Compound; Space group; Case; Functional; Density of states within about 0.2 eV of the Fermi energy [states/eV per atom]; Spin polarization around the Fermi energy [%]; Maximum local spin moment [μB]
Mn₃Rh₃Sn₂ intermetallic; P4mm; lattice fixed to that of Mn₃Fe₃Sn₂; LDA (VWN); 0.927; 3.09; 2.299